Q: What does rev-vdW-DF2 give for Ge2S3H2 (R-3)?
A: The cell volume per atom is 20 Å3/atom.

Task: estimate the r2SCAN meta-GGA result for atokite (Pd3Sn).
Answer: GH 62.22 GPa, E_Hill 166.1 GPa, second-order elastic constant C11 231.2 GPa, second-order elastic constant C12 136.0 GPa, second-order elastic constant C44 74.45 GPa and VRH Poisson's ratio 0.335